Crystal, Symmetry, Case, Theory, Remark, Result
VSn₂Se₆, "C2/m, No. 12", +1% [010] uniaxial strain, rev-vdW-DF2, -, "density of states within about 0.2 eV of the Fermi level 0.557 states/eV per atom; spin polarisation near the Fermi level 48.28 %; largest spin moment on one atom 0.886 μB; energy relative to the unstrained cell 0.488 meV/atom; uniaxial stress, positive in tension 0.624 GPa"
ZrVNi2Si4, P4mm, -, r²SCAN, -, formation energy -0.6 eV/atom
SbGaO3, Pm-3m, -, r²SCAN, doubtful: two programs disagree under PBEsol, hole mass (harmonic mean over directions) 1.328 m_e
PdPtB, Pmn21, -, PBEsol, -, density of states within about 0.4 eV of the Fermi level 0.270 states/eV per atom
Ba₂Ir₂Al₇Sn, "P2/m, No. 10", -, r²SCAN, -, density 6.037 g/cm³; mean distance to the nearest neighbour 2.692 Å; lattice constant a 7.822 Å; lattice constant b 4.173 Å; lattice constant c 8.162 Å; β of the conventional cell 93.66 °
TaTi₃C₄, "Pm3̄m, No. 221", at the lattice parameters of Hf₃TaC₄, PET-MAD-S 1.6 (machine-learned potential), -, shear modulus (Hill average) 134.9 GPa; Young's modulus (Hill average) 315.4 GPa; elastic constant C11 308.8 GPa; elastic constant C12 83.69 GPa; elastic constant C44 152.3 GPa; Poisson's ratio (Hill average) 0.169
SnGeN₂, "R3̄m, No. 166", -, r²SCAN, -, density of states within about 0.4 eV of the Fermi level 0.129 states/eV per atom
UCdO₄, "R3̄m, No. 166", (0001) in-plane biaxial strain of +3%, r²SCAN, -, strain normal to the (0001) plane -3.801 %
Ru₄O₅, "Cmcm, No. 63", -, r2SCAN+rVV10, -, formation energy -0.5 eV/atom
K2MnI6, Fm-3m, -, PBEsol, -, net magnetic moment 0.3 μB/atom
CsNa₂Sb, "R3̄m, No. 166", -, LDA, -, hole mass (harmonic mean over directions) 0.175 m_e
Cs₂CuRhF₆, "Fm3̄m, No. 225", -, HSE06, -, density 5.548 g/cm³; mean distance to the nearest neighbour 2.254 Å; lattice constant a 8.680 Å; mean distance from the Cu site to its 6 nearest neighbours 2.331 Å